First-principles data

Q: What does r²SCAN+rVV10 give for In1 Zn3 (P6$_3$/mmc)?
A: The formation energy per atom is 0.12 eV per atom.

Q: What does r²SCAN+rVV10 give for Al9Sb5Te6 (Pmm2)?
A: The modulus of rigidity (G) is 18 GPa and the E is 46 GPa.

As measured, AlN (hexagonal, P63mc) has a cohesive energy of 5.8 eV per atom (atomization energy from thermochemical data at 298 K). As measured, AlN (wurtzite, P63mc) has a density of 3.26 g/cm³ (300 K).
Q: What does r²SCAN+rVV10 give for 4H-aluminum nitride (P6$_3$mc)?
A: The mass per unit volume is 3.28 g/cm^3, the energy above the lowest-energy combination of other phases is 13 meV/atom and the E$_{coh}$ is 5.93 eV per atom.

Task: estimate the DFT (r2SCAN) result for a (111)-oriented surface of Au1 Cu1 Ge2 Te6 Tl2 (C2/c).
Answer: surface energy γ 0.22 J/m²

Task: estimate the Boltzmann equation in r²SCAN result for Cu2 Se4 Si1 Tl2 (Ibam) (temperature: 300).
Answer: average phonon linewidth-to-frequency ratio at room temperature from the Boltzmann transport equation with r2SCAN 14.79 %

Q: What does DFT (r2SCAN) give for a (010)-oriented surface of Ba1 Ni3 P8 (Cmcm) (NSP calculation)?
A: The surface energy γ is 0.49 J/m².

Task: estimate the DFT (r2SCAN) result for a (211)-oriented surface of Cu4 Sn1 Zn3 (Im$\bar{3}$m).
Answer: work function Φ 4.49 eV

Q: What does DFT (r2SCAN) give for the (101) surface of RuBe3 (I4/mmm)?
A: The surface energy γ is 2.61 J/m².

Q: What does hybrid DFT (HSE06) give for S2 Sb2 Te1 (R3m)?
A: The theoretical smallest direct band-gap energy E$_g$,dir is 1.05 eV.

Q: What does SCAN give for Os4 Sc3 Sn1 (Im$\bar{3}$m)?
A: The volume is 16.2 Å^3/atom.

Task: estimate the r²SCAN+rVV10 result for a (114)-oriented surface of Cl5 In1 Sn2 (I4/mcm).
Answer: surface energy γ 0.21 J/m²

Q: What does DFT (r2SCAN) give for a (10$\bar{1}$7)-oriented surface of C1 N1 Nb2 (R$\bar{3}$m)?
A: The surface energy γ is 1.81 J/m².